Calculated properties

(111) surface of rhodium carrying 1.0 Cl per nm² on the terrace, etch step *RhCl2 + *Cl → RhCl3(g) (the Rh is an adatom, and takes Cl from the terrace), in-plane supercell area: 0.99 nm2; r2SCAN+rVV10 (remark: r2SCAN+rVV10's magnetism here may be an artefact; the open-shell product is less sure); zero-point contribution to ΔE_rxn to the separated products: -0.03 eV
amorphous multicomponent oxide with In, Ga and Zn cations in a mole ratio of 2:3:1, O atom (bonded to 1 In, 1 Ga and 1 Zn; 3.52 Å from the defect) at an O vacancy holding one H (charge +1; as H on metal; the missing O was bonded to 2 In and 1 Ga; nearest metals Ga at 1.7 Å, In at 2.1 Å, In at 3.3 Å, In at 3.5 Å and Ga at 3.6 Å); r2SCAN (remark: such values missed their lab check; a learned potential made the glass); ¹⁷O NMR quadrupolar coupling parameter C_Q: 5.11 MHz; η_Q: 0.75
O on N's site in a stack of monoclinic ZrO2(010) between TiN(001) electrodes with 5.5 more O per nm², electrode side of interface 1, 4.3 Å from the interface, 6 Ti neighbours, 9.2×10¹³ /cm²; LAK (remark: one site in one model); Bader charge on O: -1.48 e
gas-phase dissociative electron attachment e⁻ + Me2CO → CH3C(O)CH2 + H⁻, parent molecule: acetone; CCSD(T)//ωB97X-D3(BJ) (remark: not checked against measurements); thermodynamic threshold energy at 0 K: 3.38 eV